{"compound": "hexagonal NbFe₆Ge₆", "space_group": "P6/mmm, No. 191", "method": "r2SCAN+SOC", "magnetic anisotropy constant [MJ/m³]": -0.61, "magnetic anisotropy energy [meV per magnetic atom]": -0.11}
{"compound": "PdAu2F8", "space_group": "P21/c", "method": "r2SCAN", "field gradient Vzz (Au) [×10²¹ V/m²]": -25.0, "field gradient's asymmetry (Au)": 0.17, "quadrupole coupling size (Au) [MHz]": 330, "highest NQR line (Au) [MHz]": 166}
{"compound": "Eu2H3Br", "space_group": "P-3m1", "method": "r2SCAN+U", "Curie Weiss temperature [K]": 17}
{"compound": "tetragonal Mg₄IrZn", "space_group": "I4/mcm, No. 140", "system": "193Ir Mössbauer effect", "method": "r2SCAN", "quadrupole splitting (Ir) [mm/s]": -1.78, "field gradient Vzz (Ir) [×10²¹ V/m²]": -11.5, "field gradient's asymmetry (Ir)": 0.00}
{"compound": "cubic Ba₂SrSeO₆", "space_group": "Fm3̄m, No. 225", "system": "Ba-site La (La_Ba), at the defect's most favorable μ limit", "method": "r2SCAN with HSE06 band edges", "formation energy with Fermi level at valence band top (charge +1) [eV]": -0.51}
{"compound": "tetragonal ScCu₂Au", "space_group": "I4/mmm, No. 139", "method": "r2SCAN", "field gradient Vzz (Au) [×10²¹ V/m²]": -9.35, "field gradient's asymmetry (Au)": 0.00, "quadrupole coupling size (Au) [MHz]": 124, "highest NQR line (Au) [MHz]": 61.8}
{"compound": "orthorhombic La₆BiS₄", "space_group": "Cmcm, No. 63", "method": "r2SCAN+rVV10", "electrons outside the atoms per formula unit": 0.03}
{"compound": "hexagonal AgAu₃Zn₅", "space_group": "P6₃/mcm, No. 193", "method": "r2SCAN", "field gradient Vzz (Au) [×10²¹ V/m²]": 6.30, "field gradient's asymmetry (Au)": 0.64, "quadrupole coupling size (Au) [MHz]": 83.3, "highest NQR line (Au) [MHz]": 44.4}